{"formula": "Ga5P2As3", "sg": "I-4m2", "xc": "PET-OMAD-S (machine-learned potential)", "bulk modulus [GPa]": 69}
{"formula": "Ti2Se", "sg": "P6_3/mmc, No. 194", "xc": "r²SCAN", "density [g/cm³]": 5.513, "mean distance to the nearest neighbour [Å]": 2.592, "lattice constant a [Å]": 3.283, "lattice constant c [Å]": 11.27, "mean distance from the Ti site to its 6 nearest neighbours [Å]": 2.711}
{"formula": "BaAu2SnTe2Se2", "sg": "C2, No. 5", "xc": "r²SCAN", "lowest optical phonon at the zone centre (negative if imaginary) [cm⁻¹]": 26.73}
{"formula": "BeSiP2", "sg": "Pna2_1, No. 33", "xc": "GGA-PBEsol", "formation energy [eV per atom]": -0.4}
{"formula": "HfSnS4", "sg": "P3m1", "case": "-0.75% biaxial strain in the (0001) plane", "xc": "r²SCAN+D3(BJ)", "energy relative to the unstrained cell [meV/atom]": 1.500, "mean in-plane stress, positive in tension [GPa]": -1.332}
{"formula": "TaNb4W", "sg": "C2/m, No. 12", "xc": "PBEsol+DMFT", "largest lasting moment of a d shell in the paramagnet [μB]": 0.118, "largest instantaneous moment of a d shell [μB]": 1.734, "mass enhancement of the quasiparticles": 1.077}
{"formula": "Au5InSb", "sg": "P4/mmm, No. 123", "xc": "PET-OMat-S (machine-learned potential)", "remark": "without LO-TO splitting", "highest zone-center phonon frequency [cm⁻¹]": 125}
{"formula": "Ba3SrAsSbBr2", "sg": "Pm", "xc": "r²SCAN", "highest zone-centre vibration of the computed cell [cm⁻¹]": 140.5, "energy of mixing from Sr4AsSbBr2 and Ba4AsSbBr2 in the P2/m structure [meV/atom]": 8.329}
{"formula": "MoRu3Si4", "sg": "R3, No. 146", "xc": "SevenNet-l3i5 (machine-learned potential)", "formation energy [eV per atom]": -0.6}
{"formula": "BeZn2CdTe4", "sg": "P-42m, No. 111", "xc": "evGW@r²SCAN", "calculated smallest direct gap [eV]": 2.677}
{"formula": "ZrSnPtS6", "sg": "P3m1, No. 156", "xc": "rVV10", "lowest optical phonon at the zone centre (negative if imaginary) [cm⁻¹]": 25.86}
{"formula": "BaSrBiTaO6", "sg": "Cm, No. 8", "xc": "r²SCAN+D3(BJ)", "remark": "doubtful: it includes the strain energy of another functional's geometry", "energy of mixing from Ba2BiTaO6 and Sr2BiTaO6 in the C2/m structure [meV/atom]": 5.855}
{"formula": "GdSnS", "sg": "P4/nmm", "xc": "HSE", "remark": "without LO-TO splitting", "highest zone-center phonon frequency [cm⁻¹]": 338}
{"formula": "CaBi2ZrO6", "sg": "R3, No. 146", "case": "at 1.5 GPa", "xc": "GGA-PBEsol", "calculated smallest direct gap [eV]": 3.229}
{"formula": "InGa3AsBi3", "sg": "Amm2, No. 38", "case": "+1% biaxial strain in the (001) plane, other dimensions held", "xc": "r²SCAN", "energy relative to the unstrained cell [meV/atom]": 1.923, "mean in-plane stress, positive in tension [GPa]": 0.962}
{"formula": "ordered Si0.25Ge0.75O2", "sg": "P1, No. 1", "xc": "HSE", "highest zone-centre vibration of the computed cell [cm⁻¹]": 1087, "energy of mixing from GeO2 and SiO2 in the Ama2 structure [meV/atom]": 5.841}
{"formula": "CuInGa4S8", "sg": "P-42m, No. 111", "case": "on the lattice of CuInGa4Se8", "xc": "GGA-PBEsol", "calculated band gap [eV]": 0.4}
{"formula": "HfZrO4", "sg": "P2/c", "xc": "LAK", "calculated band gap [eV]": 4.9}
{"formula": "chalcopyrite CuGaTe2", "case": "+3% uniaxial strain along [100], other dimensions held", "xc": "HISS+SOC", "lowest optical phonon at the zone centre (negative if imaginary) [cm⁻¹]": 61.60}
{"formula": "Mg2Cd2HgSeTe4", "sg": "Cm, No. 8", "case": "-3% biaxial strain in the (010) plane", "xc": "HSE", "lattice constant a [Å]": 22.96, "lattice constant b [Å]": 4.696, "lattice constant c [Å]": 6.215, "density [g/cm³]": 5.472, "mean distance to the nearest neighbour [Å]": 2.701, "shortest distance from Mg to its first shell of neighbours [Å]": 2.538}
{"formula": "CmNi2", "sg": "Fd-3m, No. 227", "xc": "GGA-PBEsol", "remark": "not the ground state", "volume [Å³ per atom]": 15}
{"formula": "Co2GaGe", "sg": "Fm-3m, No. 225", "xc": "HSEsol", "net magnetic moment [μB per atom]": 0.4}
{"formula": "K2NaLiZn2O4", "sg": "Cm", "xc": "r²SCAN", "density [g/cm³]": 3.539, "mean distance to the nearest neighbour [Å]": 2.126, "lattice constant a [Å]": 12.02, "lattice constant b [Å]": 3.389, "lattice constant c [Å]": 8.503, "β of the conventional cell [°]": 124.9}
{"formula": "Zr2Cd3", "sg": "P4/nmm, No. 129", "xc": "GGA-PBEsol", "shear modulus (Hill average) [GPa]": 38.75, "Young's modulus (Hill average) [GPa]": 101.7, "elastic constant C11 [GPa]": 124.2, "elastic constant C12 [GPa]": 69.96, "elastic constant C13 [GPa]": 75.88, "elastic constant C33 [GPa]": 122.8}